First-principles data

half-Heusler PtTiGe (space group #216), Se at the Ti position, 1 of 8 replaced by r2SCAN => unit-cell parameter a 5.973 Å, ⟨d⟩ from the doped site to its 4 NNs 2.638 Å, relative change in mean atomic volume 1.309 %